Computed values

rhombohedral CsK2Cu3As2 (R-3m), at 4 gigapascals
functional: B3LYP
calculated smallest direct gap: 2.381 eV

tetragonal PbAl2S4 (I422)
functional: PBEsol+SOC
volume: 22 Å³ per atom